First-principles data

We ran DD-PBE0 on HSE06 geometries on Y replacing Ti (YTi) in rutile (titanium dioxide) (charge 0, spin 1/2, about C1 symmetry, nucleus: O with 3 Ti at 1.92 to 2.05 Å, 2.75 Å from the atom with the most spin) and found that its isotropic ¹⁷O hyperfine coupling a is -4.33 MHz, its axial ¹⁷O hyperfine coupling b (A∥ = a + 2b) is -5.29 MHz and its net spin on the atom (in its Voronoi cell) is 0.030 electrons.
When a P–S defect pair (PSi–SO) in alpha-quartz silica (#154) (charge 0, spin 1/2, about C1 symmetry, nucleus: O with 2 Si at 1.61 Å, 4.81 Å from the atom with the most spin) is calculated with hybrid DFT (HSE06) (remark: this charge is never the stable one), the isotropic ¹⁷O hyperfine coupling a is -8.80 MHz, the axial ¹⁷O hyperfine coupling b (A∥ = a + 2b) is -1.63 MHz, the quadrupole coupling eQVzz/h of ¹⁷O is -5.63 MHz, the field-gradient asymmetry η is 0.27, the net spin on the atom (in its Voronoi cell) is 0.016 electrons and the net s spin on the atom (in its PAW sphere) is 0.001 electrons.
We ran r²SCAN on HSE06 geometries on an Y–Cu defect pair (Y(Hf)–Cu(i)) in monoclinic hafnium oxide (charge +1, spin 1/2, about C1 symmetry, nucleus: O with 1 Cu at 1.92 Å and 3 Hf at 2.14 to 2.21 Å, 1.92 Å from the atom with the most spin) (remark: in a test radical the isotropic part was over 25% off the all-electron value) and found that its isotropic ¹⁷O hyperfine coupling a is -44.0 MHz and its axial ¹⁷O hyperfine coupling b (A∥ = a + 2b) is -18.5 MHz.
When a Si–H defect pair (Si(Hf)–H(i)) in zircon-type hafnium silicate (charge +2, spin 1/2, about C1 symmetry, nucleus: O with 1 Si at 1.61 Å and 2 Hf at 2.11 to 2.26 Å, 2.61 Å from the atom with the most spin) is calculated with DD-PBE0 on HSE06 geometries, the isotropic ¹⁷O hyperfine coupling a is -2.74 MHz, the axial ¹⁷O hyperfine coupling b (A∥ = a + 2b) is -7.46 MHz, the quadrupole coupling eQVzz/h of ¹⁷O is -2.32 MHz and the net spin on the atom (in its Voronoi cell) is 0.040 electrons.
When a La–vacancy defect pair (LaZr–VO) in zirconium silicate (ZrSiO4) (#141) (charge 0, spin 1/2, about Cs symmetry, nucleus: O with 1 Si at 1.63 Å and 2 Zr at 2.13 to 2.34 Å, 3.3 Å from the atom with the most spin, mean of 2 alike) is calculated with DD-PBE0 on HSE06 geometries (remark: this charge is never the stable one), the isotropic ¹⁷O hyperfine coupling a is -4.12 MHz, the axial ¹⁷O hyperfine coupling b (A∥ = a + 2b) is -1.76 MHz and the net spin on the atom (in its Voronoi cell) is 0.021 electrons.
We ran r²SCAN on HSE06 geometries on Ge on Ga's site next to Mg on Ga's site in beta-Ga2O3 (C2/m) (charge +1, spin 1/2, on the Ga site with 4 O at a mean 1.84 Å and the Ga site with 6 O at a mean 2.00 Å, about C1 symmetry, nucleus: O with 3 Ga at 1.91 to 2.04 Å, 2.34 Å from the atom with the most spin) (remark: in a test radical the isotropic part was over 25% off the all-electron value) and found that its isotropic ¹⁷O hyperfine coupling a is -78.1 MHz and its axial ¹⁷O hyperfine coupling b (A∥ = a + 2b) is -59.8 MHz.
We ran r²SCAN on HSE06 geometries on Ag on Zn's site next to a vacancy of O in wurtzite ZnO (P63mc) (charge 0, spin 1/2, about Cs symmetry, nucleus: O with 4 Zn at 1.93 to 1.99 Å, 3.13 Å from the atom with the most spin) (remark: this charge is never the stable one; in a test radical the isotropic part was over 25% off the all-electron value) and found that its isotropic ¹⁷O hyperfine coupling a is -15.0 MHz and its axial ¹⁷O hyperfine coupling b (A∥ = a + 2b) is -5.97 MHz.
We ran r²SCAN on HSE06 geometries on Sc on Hf's site in HfZrO4 (Pc) (polar orthorhombic phase, Hf and Zr in alternate (001) planes, charge 0, spin 1/2, about C1 symmetry, nucleus: O with 2 Hf at 2.03 to 2.22 Å and 1 Zr at 2.16 Å, 2.58 Å from the atom with the most spin) (remark: a lower, rearranged state exists; in a test radical the isotropic part was over 25% off the all-electron value) and found that its isotropic ¹⁷O hyperfine coupling a is -19.0 MHz and its axial ¹⁷O hyperfine coupling b (A∥ = a + 2b) is -18.4 MHz.
We ran hybrid DFT (HSE06) on a Mg–Ti defect pair (MgZr–TiZr) in monoclinic zirconia (#14) (charge -1, spin 1/2, about C1 symmetry, nucleus: O with 3 Zr at 2.06 to 2.22 Å, 2.62 Å from the atom with the most spin) (remark: this charge is never the stable one) and found that its isotropic ¹⁷O hyperfine coupling a is -15.2 MHz, its axial ¹⁷O hyperfine coupling b (A∥ = a + 2b) is -11.5 MHz, its net spin on the atom (in its Voronoi cell) is 0.065 electrons, its net s spin on the atom (in its PAW sphere) is 0.002 electrons and its net p spin on the atom (in its PAW sphere) is 0.059 electrons.
When Cr replacing La (CrLa) in A-type lanthanum oxide (charge -1, spin 2, about C1 symmetry, nucleus: O with 3 La at 2.27 to 2.34 Å, 3.29 Å from the atom with the most spin) is calculated with DD-PBE0 on HSE06 geometries, the isotropic ¹⁷O hyperfine coupling a is -1.54 MHz, the axial ¹⁷O hyperfine coupling b (A∥ = a + 2b) is -0.49 MHz, the quadrupole coupling eQVzz/h of ¹⁷O is 1.05 MHz and the net spin on the atom (in its Voronoi cell) is 0.014 electrons.
When Hg replacing Al (HgAl) in alpha-alumina (#167) (charge +2, spin 1/2, about C1 symmetry, nucleus: O with 4 Al at 1.86 to 1.98 Å, 2.53 Å from the atom with the most spin) is calculated with r²SCAN on HSE06 geometries (remark: in a test radical the isotropic part was over 25% off the all-electron value), the isotropic ¹⁷O hyperfine coupling a is -9.80 MHz and the axial ¹⁷O hyperfine coupling b (A∥ = a + 2b) is -9.08 MHz.
When Tc replacing Ge (TcGe) in argutite (germanium dioxide) (charge 0, spin 3/2, about D2h symmetry, nucleus: O with 3 Ge at 1.88 to 1.91 Å, 3.93 Å from the atom with the most spin, mean of 8 alike) is calculated with hybrid DFT (HSE06), the isotropic ¹⁷O hyperfine coupling a is -0.66 MHz, the axial ¹⁷O hyperfine coupling b (A∥ = a + 2b) is -0.26 MHz, the quadrupole coupling eQVzz/h of ¹⁷O is 8.00 MHz, the field-gradient asymmetry η is 0.08, the net spin on the atom (in its Voronoi cell) is 0.002 electrons and the net p spin on the atom (in its PAW sphere) is 0.002 electrons.
When a Sc–vacancy defect pair (ScMg–VO) in periclase (magnesium oxide) (charge 0, spin 1/2, about C2v symmetry, nucleus: O with 5 Mg at 2.07 to 2.11 Å and 1 Sc at 2.25 Å, 2.25 Å from the atom with the most spin) is calculated with hybrid DFT (HSE06), the isotropic ¹⁷O hyperfine coupling a is 0.51 MHz, the axial ¹⁷O hyperfine coupling b (A∥ = a + 2b) is -1.79 MHz, the quadrupole coupling eQVzz/h of ¹⁷O is -0.33 MHz, the field-gradient asymmetry η is 0.07, the net spin on the atom (in its Voronoi cell) is 0.019 electrons and the net p spin on the atom (in its PAW sphere) is 0.004 electrons.
We ran hybrid DFT (HSE06) on an Al–O defect pair (AlSi–ON) in sinoite (disilicon dinitride oxide) (charge -1, spin 1/2, about C1 symmetry, nucleus: O with 2 Si at 1.62 to 1.63 Å, 1.62 Å from the atom with the most spin) (remark: this charge is never the stable one) and found that its isotropic ¹⁷O hyperfine coupling a is -39.4 MHz, its axial ¹⁷O hyperfine coupling b (A∥ = a + 2b) is -14.2 MHz, its quadrupole coupling eQVzz/h of ¹⁷O is -4.54 MHz, its field-gradient asymmetry η is 0.55, its net spin on the atom (in its Voronoi cell) is 0.087 electrons and its net s spin on the atom (in its PAW sphere) is 0.005 electrons.
We ran hybrid DFT (HSE06) on Zn on Y's site in cubic Y2O3 (Ia-3) (charge +2, spin 3/2, on the Y site with 6 O at a mean 2.28 Å, about C3 symmetry, nucleus: O with 4 Y at 2.24 to 2.35 Å, 2.73 Å from the atom with the most spin, mean of 3 alike) (remark: a lower, rearranged state exists; the ground state is unsure) and found that its isotropic ¹⁷O hyperfine coupling a is -3.62 MHz, its axial ¹⁷O hyperfine coupling b (A∥ = a + 2b) is -4.52 MHz, its quadrupole coupling eQVzz/h of ¹⁷O is -1.76 MHz, its field-gradient asymmetry η is 0.19, its net spin on the atom (in its Voronoi cell) is 0.079 electrons and its net s spin on the atom (in its PAW sphere) is 0.002 electrons.
When a Ta–vacancy defect pair (TaSn–VSn) in rutile tin dioxide (#136) (charge -2, spin 1/2, about C1 symmetry, nucleus: O with 2 Sn at 2.07 to 2.10 Å, with the most spin) is calculated with r²SCAN on HSE06 geometries (remark: in a test radical the isotropic part was over 25% off the all-electron value), the isotropic ¹⁷O hyperfine coupling a is -100 MHz and the axial ¹⁷O hyperfine coupling b (A∥ = a + 2b) is -125 MHz.
When Cd replacing Ti (CdTi) in antiferrodistortive strontium titanate (charge -1, spin 1/2, about C1 symmetry, nucleus: O with 1 Ti at 1.91 Å, 1 Cd at 2.22 Å and 2 Sr at 2.45 to 2.51 Å, 2.24 Å from the atom with the most spin) is calculated with hybrid DFT (HSE06) (remark: this charge is never the stable one; some of the distortion may be the host's own), the isotropic ¹⁷O hyperfine coupling a is -43.9 MHz, the axial ¹⁷O hyperfine coupling b (A∥ = a + 2b) is -68.4 MHz, the quadrupole coupling eQVzz/h of ¹⁷O is -8.58 MHz, the field-gradient asymmetry η is 0.19, the net spin on the atom (in its Voronoi cell) is 0.423 electrons and the net s spin on the atom (in its PAW sphere) is 0.008 electrons.